crystal  symmetry  system  method  remark  result
Al3InP2As2  #25  uniaxial strain ∥ [100]: +1.6%, transverse dimensions constant  r2SCAN meta-GGA  -  calculated smallest direct gap 1.766 eV
CuRh2O4  Fd-3m  +1% biaxial strain in the (001) plane, other dimensions held  revPBE  doubtful  density of states within about 0.4 eV of the Fermi level 0.672 states/eV per atom
Ga6In2Se5S3  #156  ε_biax = -2.25% in the (0001) plane  r2SCAN+D3(BJ)  -  energy relative to the unstrained cell 10.18 meV/atom; mean in-plane stress, positive in tension -2.978 GPa
Pt3TeSe5  #8  ε_biax = +1.6% in the (010) plane  PBE+D3(BJ)  -  lattice constant a 11.96 Å; lattice constant b 3.790 Å; lattice constant c 8.333 Å; density 9.747 g/cm³; mean distance to the nearest neighbour 2.551 Å; shortest distance from Te to its first shell of neighbours 2.641 Å